Simulation summary

r2SCAN+rVV10 gives the band of the O-H stretch of OH bonded to Si (one mode per cell) at the reacting site before the step O-SiMe3* + Al2Me6 → O-Al2Me5* + SiMe4 (earlier: SiMe3(NMe2) binds at O-H and loses NMe2 as HNMe2) on hydroxylated (101) face of α-cristobalite SiO2 with 4.9 OH nm⁻² present as single silanols (1.6 nm² supercell) an average length of the stretching bonds of 0.964 Å and a Cartesian spring constant between the bonded atoms along the internuclear axis of 49.1 eV/Å².

DFT-PBEsol gives the band of the O-C stretch of CH2 bonded to O and Ru (mixed with the wag of CH2 bonded to O and Ru; one mode per cell) at the reacting site after the step OMe* → H2C=O* + H* (earlier: OMe is adsorbed alone) on uncovered (0001) face of ruthenium (1.0 nm² supercell) (remark: the product may have lower forms) an average length of the stretching bonds of 1.399 Å.

DFT-PBEsol predicts that the band of the In-C stretch of CH3 bonded to In (one mode per cell) at the reacting site after the step InMe3 → InMe2* + Me* on uncovered (110) face of molybdenum (1.1 nm² supercell) (remark: the product may have lower forms) has an average length of the stretching bonds of 2.151 Å.

r2SCAN+rVV10 gives the band of the antisymmetric C-H stretch of CH3 bonded to Sn (6 modes per cell) at the reacting site before the step O-SnMe3* + H2O → O-SnMe2(OH)* + CH4 (earlier: SnMe4 binds at O-H and loses Me as CH4) on amorphous InGaZnO4 with 6.9 OH per nm² (1.2 nm² cell) (remark: one small patch, and a learned potential made the glass) an average length of the stretching bonds of 1.091 Å and a Cartesian spring constant between the bonded atoms along the internuclear axis of 30.9 eV/Å².

rev-vdW-DF2 gives the band of the antisymmetric N-C stretch of CH3 bonded to N (mixed with the rock of CH3 bonded to N; the lower in wavenumber of 2 such; 3 modes per cell) at the reacting site after the step Hf(NMe2)4 → Hf(NMe2)3* + NMe2* on bare (10-10) surface of GaN (1.0 nm² supercell) (remark: the product may have lower forms) an average length of the stretching bonds of 1.476 Å.

DFT-PBEsol predicts that the band of the antisymmetric Al-O stretch of OH bonded to two Al (one mode per cell) at the reacting site after the step O-H* + O-HfCl3* → (O)2HfCl2* + HCl (earlier: HfCl4 binds at O-H and loses Cl as HCl) on OH-terminated α-Al2O3(0001) with 15.3 bridging OH nm⁻² (1.4 nm² supercell) (remark: the product may have lower forms) has an average length of the stretching bonds of 1.844 Å.

DFT-PBEsol gives the band of the symmetric N-H stretch of weakly hydrogen-bonded NH2 bonded to Si (2 modes per cell) at the reacting site after the step N-H* + SiPh(OMe)3 → N-SiPh(OMe)2* + MeOH on β-Si3N4(0001) functionalized with NH2 at 6.0/nm² and NH at 6.0/nm² (1.5 nm² supercell) (remark: the product may have lower forms) an average length of the stretching bonds of 1.025 Å.

DFT-PBEsol predicts that the band of the N-C stretch of CH2 bonded to C and N (mixed with the N-C stretch of CH3 bonded to N; the higher in wavenumber of 2 such; 3 modes per cell) at the reacting site after the step N-H* + Hf(NEtMe)4 → N-Hf(NEtMe)3* + HNEtMe on fully passivated Si(100)-2×1 with one NH2 on each dimer atom along one side of the row and one H on each along the other (1.2 nm² supercell) (remark: the product may have lower forms) has an average length of the stretching bonds of 1.450 Å.